DFT results

Crystal, Symmetry, Case, Functional, Bader charge of one Hf atom 3.0 Å from the defect center [e], Bader charge of one Hf atom 3.2 Å from the defect center [e], Bader charge of one O atom 3.3 Å from the defect center [e], Bader charge of one Hf atom 3.4 Å from the defect center [e], Bader charge of one O atom 3.5 Å from the defect center [e], Bader charge of one Hf atom 3.6 Å from the defect center [e]
monoclinic HfO2, P21/c, "S on O's site next to Ti on Hf's site, charge 0, on the O site with 4 Hf at 2.14 to 2.25 Å", DFT-r2SCAN, 2.59, 2.58, -1.29, 2.58, -1.28, 2.65